Calculated properties

a free-standing (100) film of 8 cation layers cut from rock salt (Fm-3m) GaN, 2×2 cell, with 3 H2O taken up on each face per 36 Å² cell / PBEsol on r2SCAN+rVV10 geometries (remark: not checked against measurements) / E$_{parent}$ − E$_{wurtzite}$, wurtzite being P63mc 873.2 meV per cation